DFT results

When K2UF6 (P-62m) is measured, a = 6.553, c = 3.749 Å (β1, single crystal, X-ray diffraction). We ran PBEsol on β1-K2UF6 and found that its a is 6.545 Å and its lattice constant c is 3.683 Å.
We ran r²SCAN on a neutral strontium monovacancy in cubic Sr$_2$ZrAlO$_6$ (Fm-3m, no. 225) (30-site supercell, all Δμ = 0 relative to the elemental phases) and found that its defect formation enthalpy ΔH$_f$ is 9.9 eV.
When the (110) surface of HfNbMnCo (F-43m) (8.7 Å film) is calculated with PBEsol, the total magnetic moment per atom is 0.1 μ_B/atom.
When zirconium replacing yttrium (20-fold site) in rhombohedral Y$_3$Ag$_2$Al$_7$ (R-3m, no. 166) (dopant: Zr, 16.7%) is calculated with r2SCAN+D3(BJ)+SOC, the density of states within about 0.4 eV of the Fermi energy is 0.326 states/eV per atom.
We ran r²SCAN on orthorhombic La$_2$AgSi$_3$ (Fmmm, no. 69) and found that its a is 8.416 Å, its lattice parameter b is 8.896 Å and its lattice constant c is 14.51 Å.
When cubic Nb$_{12}$Fe$_2$PdRu (Fm-3, no. 202) is calculated with SevenNet-l3i5 (machine-learned potential), the formation enthalpy is -0.1 eV/atom.
When vanadium replacing tantalum in cubic Ta$_3$Sn (Pm-3n, no. 223) (substituted fraction x = 1/24) is calculated with PBEsol, the substitutional energy is 0.1 eV.
We ran HSE06 on the (001) surface of Ru2Co3 (Immm) (12.6 Å film) (remark: doubtful: it includes the strain energy of another functional's geometry) and found that its E$_{surf}$ is 2.6 J/m2.
We ran PET-OMAD-S (machine-learned potential) on iodine replacing selenium (site 4 of 7) in trigonal Hf$_3$Ta$_2$S$_3$Se$_7$ (P3m1, no. 156) (substituted fraction x = 1/21) (remark: doubtful: it includes the strain energy of another functional's geometry) and found that its substitutional energy is 0.4 eV.
When bismuth replacing tin in trigonal TiSn$_2$PtS$_8$ (P-3m1, no. 164) (substituted fraction x = 1/6) is calculated with r2SCAN+D3(BJ), the a is 3.591 Å, the lattice constant c is 22.79 Å, the average nearest-neighbor distance at the 6-coordinate dopant site is 2.680 Å and the relative change in volume per atom is 0.970 %.
We ran HSE06 on silicon replacing phosphorus (site 3 of 3) in monoclinic In$_3$Al$_2$P$_3$Sb$_2$ (Cm, no. 8) (substituted fraction x = 1/9) and found that its theoretical largest E$_g$ near the Fermi energy is 1.023 eV and its theoretical electronic gap between occupied and empty levels is 0.000 eV.
We ran PBEsol on iron replacing ruthenium in tetragonal V$_2$Ru (I4/mmm, no. 139) (substituted fraction x = 1/9) and found that its substitutional energy is 0.5 eV.